DFT results

ordered Mg0.5Zn0.5Se [P3m1, No. 156] by DFT-PBEsol → hole effective mass m_h* harmonically averaged over directions 0.342 m₀, polycrystalline shear modulus in the Voigt-Reuss-Hill approximation 19.10 GPa, isotropic Young's modulus in the Voigt–Reuss–Hill (VRH) scheme 51.33 GPa, C11 82.31 GPa, C12 43.15 GPa